First-principles data

r2SCAN + T-matrix run on cubic diamond (C), ruthenium substitutional (RuC), electrically neutral (remark: not checked against measurements) finished: resonance frequency for phonon scattering = 6.4 THz
HSE06 (partly with r2SCAN force constants) + T-matrix run on GaAs, phosphorus at the gallium position (PGa), defect charge +1, spin magnetic moment 1 μ_B (remark: not checked against measurements; the defect's scattering is probably a little low; a weak resonance can come from the cell's size; leaves out scattering by the defect's spin or reorientation; from a small supercell, whose images affect the defect strongly) finished: resonance frequency for phonon scattering = 1.3 THz